Task: estimate the r2SCAN+rVV10 result for AgK₂NbS₄ (I-4, No. 82).
Answer: magnetic moment 0.00 Bohr magnetons per atom

Task: estimate the r2SCAN+rVV10 result for LuAuTe2 (P-421m).
Answer: magnetic moment 0.00 Bohr magnetons per atom

Q: What does r2SCAN give for Mn₂N₃Si (Cc, No. 9)?
A: The magnetic moment is 0.03 Bohr magnetons per atom.

Task: estimate the r2SCAN+U result for FeGdO₅Ti (Pbam, No. 55).
Answer: magnetic moment 0.00 Bohr magnetons per atom

Task: estimate the PBE result for InPrTe₂ (R-3m, No. 166) (remark: 4f moments left out).
Answer: magnetic moment 0.00 Bohr magnetons per atom

Q: What does r2SCAN+rVV10 give for Br₆CdRu (C2, No. 5)?
A: The magnetic moment is 0.00 Bohr magnetons per atom.

Task: estimate the r2SCAN+rVV10 result for Hg₂Na₂S₃ (I2₁3, No. 199).
Answer: magnetic moment 0.00 Bohr magnetons per atom

Q: What does r2SCAN give for CuNSU (P4/nmm, No. 129) (remark: the magnetic order is undecided)?
A: The magnetic moment is 0.00 Bohr magnetons per atom.

Q: What does r2SCAN give for CoGe₇Y₃ (Amm2, No. 38)?
A: The magnetic moment is 0.00 Bohr magnetons per atom.

Q: What does r2SCAN+U give for FeO₆SbSr₂ (C2/m, No. 12)?
A: The magnetic moment is 0.00 Bohr magnetons per atom.

Q: What does r2SCAN+rVV10 give for PtSi₃Sr (I4mm, No. 107)?
A: The magnetic moment is 0.00 Bohr magnetons per atom.

Task: estimate the r2SCAN+rVV10 result for O₃PtZn (R-3, No. 148).
Answer: magnetic moment 0.00 Bohr magnetons per atom